Simulation summary

When the YMg₁₀Ag₂(012) surface in Fmmm is calculated with DFT (r2SCAN), the surface energy is 0.90 J/m2.
We ran DFT (r2SCAN) on the RuAsSe(010) surface in P2₁/c and found that its surface energy is 1.19 J/m2.
We ran DFT (PBEsol) on the Sc₂ZrCo(031) surface in Pnma (no spin) and found that its surface energy is 1.58 J/m2.
When the La₂Sc₂O(111) surface in P4/mmm is calculated with r²SCAN+rVV10, the surface energy is 1.00 J/m2.
We ran DFT (r2SCAN) on the CaY₅Ag₆(100) surface in Cmmm and found that its surface energy is 1.00 J/m2.
We ran r²SCAN+rVV10 on the ordered BiTe₀.₅Se₂.₅(010) surface in Cmcm and found that its surface energy is 0.18 J/m2.
When the Na₂ZnSnO₄(230) surface in Pc is calculated with r²SCAN+rVV10 (remark: perhaps lowered by a distortion), the surface energy is 0.84 J/m2.
When the K₂C₂O₄(001) surface in Pbam is calculated with r²SCAN+rVV10, the surface energy is 0.47 J/m2.